Simulation summary

Pr5PdSb2 (Pnma) by r²SCAN+rVV10 => elongation of the equilibrium shape 1.04, flatness of the equilibrium shape 1.092, share of the equilibrium shape on its main form of face 17 %, mean surface energy of the equilibrium shape 1.03 J/m², formation energy of a 5 nm particle -0.713 eV per atom, sphericity of the equilibrium shape 0.96
Li4Sr3La5O12 (Pm) by r²SCAN+rVV10 (remark: with most of the surface rearranged) => elongation of the equilibrium shape 1.08, flatness of the equilibrium shape 1.076, share of the equilibrium shape on its main form of face 22 %, mean surface energy of the equilibrium shape 0.95 J/m², formation energy of a 5 nm particle -2.972 eV per atom, sphericity of the equilibrium shape 0.91
HgSn(BO3)2 (R-3) by r²SCAN+rVV10 => elongation of the equilibrium shape 1, flatness of the equilibrium shape 1.138, share of the equilibrium shape on its main form of face 58 %, mean surface energy of the equilibrium shape 0.97 J/m², formation energy of a 5 nm particle -1.897 eV per atom, sphericity of the equilibrium shape 0.91
Hf2Zr2N3 (C2/m) by r2SCAN meta-GGA => elongation of the equilibrium shape 1.03, flatness of the equilibrium shape 1.034, share of the equilibrium shape on its main form of face 64 %, mean surface energy of the equilibrium shape 1.71 J/m², formation energy of a 5 nm particle -1.476 eV per atom, sphericity of the equilibrium shape 0.83
Sc2Rh3Sn (P-3m1) by r²SCAN+rVV10 => elongation of the equilibrium shape 1.06, flatness of the equilibrium shape 1, mean surface energy of the equilibrium shape 1.73 J/m², formation energy of a 5 nm particle -0.755 eV per atom, sphericity of the equilibrium shape 0.93
Ge2AsTe4 (C2/m) by r²SCAN+rVV10 => elongation of the equilibrium shape 1.06, flatness of the equilibrium shape 1.26, share of the equilibrium shape on its main form of face 24 %, mean surface energy of the equilibrium shape 0.30 J/m², formation energy of a 5 nm particle 0.107 eV per atom, sphericity of the equilibrium shape 0.92
KIn4 (I4/mmm) by r²SCAN+rVV10 => elongation of the equilibrium shape 1.2, flatness of the equilibrium shape 1, mean surface energy of the equilibrium shape 0.62 J/m², formation energy of a 5 nm particle -0.097 eV per atom, sphericity of the equilibrium shape 0.95, share of the equilibrium shape on {001} 1.2 %
LiHfS2 (R3m) by r2SCAN meta-GGA => elongation of the equilibrium shape 1, flatness of the equilibrium shape 1.45, share of the equilibrium shape on its main form of face 46 %, mean surface energy of the equilibrium shape 0.52 J/m², formation energy of a 5 nm particle -1.571 eV per atom, sphericity of the equilibrium shape 0.87